Simulation summary

[DFT (r2SCAN)] hexagonal Pd₅Cu (P-62m): volume per atom = 14.5 Å³ per atom
[DFT-PBEsol] tetragonal Ca₂LaInSi (I4mm), -1% biaxial strain in the (001) plane: volume per atom = 28.0 Å³ per atom
[hybrid DFT (HSE06)] cubic Cu₃Ga (Pm-3m): volume per atom = 12.6 Å³ per atom
[DFT-PBEsol] tetragonal Rh₃Ni₃Ru₂Al₈ (P4/mmm), +1% biaxial strain in the (001) plane: volume per atom = 12.8 Å³ per atom
[MACE-MPA-0 (machine-learned potential)] tetragonal HfTiAg (I4mm): volume per atom = 19.0 Å³ per atom
[DFT-PBEsol] tetragonal YUO₄ (I4₁/amd): volume per atom = 12.4 Å³ per atom
[SevenNet-l3i5 (machine-learned potential)] tetragonal Fe₆CoAl (P4/mmm): volume per atom = 11.5 Å³ per atom
[PET-MAD-S 1.6 (machine-learned potential)] monoclinic La₄SbAs₂Te (P2/m): volume per atom = 32.0 Å³ per atom
[PET-OMAD-S (machine-learned potential)] orthorhombic Al₄ZrGeS₁₀ (Amm2), +0.5% biaxial strain in the (100) plane: volume per atom = 20.6 Å³ per atom
[MACE-MPA-0 (machine-learned potential)] tetragonal VAu₃ (I4/mmm) (remark: not the ground state): volume per atom = 17.2 Å³ per atom
[MACE-MPA-0 (machine-learned potential)] trigonal WMoCo (P3m1): volume per atom = 14.3 Å³ per atom
[SCAN+rVV10] hexachlorobenzene (C₆Cl₆): volume per atom = 17.7 Å³ per atom
[DFT (r2SCAN)] trigonal BaGdO₆I (P312): volume per atom = 17.1 Å³ per atom
[DFT (r2SCAN)] tetragonal MnPtCu₂ (P4/mmm), at 7.5 GPa: volume per atom = 12.7 Å³ per atom
[PET-OMAD-S (machine-learned potential)] orthorhombic Li₁₂As₂BiP (Imm2), -3.6% uniaxial strain along [010]: volume per atom = 16.0 Å³ per atom
[r2SCAN+SOC] orthorhombic WRu₆Al₅ (Cmmm): volume per atom = 13.5 Å³ per atom
[PET-OMat-S (machine-learned potential)] tetragonal MgYAg₂ (P4/mmm): volume per atom = 21.5 Å³ per atom
[MACE-MPA-0 (machine-learned potential)] orthorhombic Au₇AgCuSn₃ (Imm2), +2.4% uniaxial strain along [010]: volume per atom = 19.2 Å³ per atom
[DFT (r2SCAN)] trigonal Mo₄Co₃Ir₃ (P3m1): volume per atom = 14.0 Å³ per atom
[DFT-PBEsol] FrKAlAgCl6 (F-43m): volume per atom = 25.4 Å³ per atom
[PET-OMAD-S (machine-learned potential)] orthorhombic ordered Mg₀.₅Hg₀.₅Te (Pmn2₁), +0.75% uniaxial strain along [010]: volume per atom = 34.0 Å³ per atom
[DFT (LDA)] hexagonal CaHgGe (P6₃/mmc): volume per atom = 22.6 Å³ per atom
[DFT (LDA)] tetragonal Mg₄PtCu₃ (P4/mmm): volume per atom = 14.4 Å³ per atom
[OFR2] tetragonal Cu₂AlBSe₄ (I-4): volume per atom = 19.0 Å³ per atom
[DFT (r2SCAN)] CrNi2Ga (P4/mmm): volume per atom = 12.1 Å³ per atom
[r2SCAN+D3(BJ)] rhombohedral CuGaSeTe (R3m): volume per atom = 24.1 Å³ per atom
[DFT-PBEsol] tetragonal Nb₂CoCu (I4/mmm), -3% uniaxial strain along [110]: volume per atom = 13.9 Å³ per atom
[PET-OMAD-S (machine-learned potential)] orthorhombic LiAgCu₄Ga₂S₈ (Amm2), +1% biaxial strain in the (010) plane: volume per atom = 18.6 Å³ per atom
[DFT (r2SCAN)] tetragonal Ta₄AlSn (I422): volume per atom = 18.2 Å³ per atom
[DFT (r2SCAN)] La6GeTe3S2 (C2/m), +2.4% uniaxial strain along [010]: volume per atom = 31.0 Å³ per atom
[hybrid DFT (HSE06)] cubic Mg₆Si₂NF (Fm-3m): volume per atom = 15.5 Å³ per atom
[PET-OMAD-S (machine-learned potential)] monoclinic PtIrGeSi (Pm), -1.5% biaxial strain in the (010) plane: volume per atom = 14.9 Å³ per atom